Computed values

When Cd2GeS4 in I-4, #82 is calculated with HLE17, the m_e* is 0.31 m_0.
We ran DFT (PBEsol) on Cs4Na4Po3Te in I4mm, #107 and found that its m_e* is 0.18 m_0.
We ran r2SCAN meta-GGA on CsNaHgSe2 in I-4m2, #119 and found that its m_e* is 0.18 m_0.
We ran r2SCAN meta-GGA on SrPbCdO2ICl in Cm, #8 and found that its m_e* is 0.80 m_0.
When BaSr3C8 in C2, #5 is calculated with DFT (PBEsol), the m_e* is 0.53 m_0.
When CsSnGaCl6 in P312 is calculated with r2SCAN meta-GGA, the m_e* is 1.45 m_0.
When hafnium germanate in C2/m, #12 is calculated with TM, the m_e* is 0.45 m_0.
We ran SOGGA on CsHgBiBr3Cl3 in P1, #1 and found that its m_e* is 1.03 m_0.
We ran r2SCAN meta-GGA on SrHfP2O8 in P-3, #147 and found that its m_e* is 0.72 m_0.
We ran r2SCAN meta-GGA on K2H2Se in C2/c, #15 (remark: doubtful: two programs disagree under PBEsol) and found that its m_e* is 0.61 m_0.
When FrBr2 in C2/m, #12 is calculated with r2SCAN meta-GGA, the m_e* is 1.07 m_0.
When Sn3PtS6Se2 in P3m1, #156 is calculated with TM, the m_e* is 0.53 m_0.